First-principles data

Hf2CuN (space group Cmcm), (010) face by DFT (PBEsol) -> work function 4.70 eV
Nb2NiSi2 (space group Immm), (121) face by DFT (r2SCAN) (remark: on (121), next to Nb, Ni and Si) -> energy of H2's fragments side by side in r2SCAN -0.69 eV
AcSc11Al12N24 (space group Pm) by DFT (r2SCAN) -> density 3.82 g/cm³, energy above competing phases 223 meV/atom, cohesive energy 5.94 eV/atom
calcium tetraboride (space group P4/mbm), (101) face by r2SCAN+rVV10 -> work function 4.11 eV
Co24Pt5 (space group I-43m) by DFT (r2SCAN) -> density 11.76 g/cm³, energy above competing phases 43 meV/atom, cohesive energy 4.93 eV/atom, states at Fermi level 0.87 per eV per atom
Hf4N3 (space group R-3m) by DFT (r2SCAN) -> density 13.55 g/cm³, energy above competing phases 7 meV/atom, cohesive energy 7.38 eV/atom, states at Fermi level 0.29 per eV per atom
Zr2CoSi2 (space group C2/m) by r2SCAN+rVV10 -> density 6.22 g/cm³, energy above competing phases -6 meV/atom, cohesive energy 6.23 eV/atom, states at Fermi level 0.37 per eV per atom
Er2Ti2O7 (space group Fd-3m), (111) surface by DFT (r2SCAN) (remark: may be polar) -> surface energy 1.57 J/m²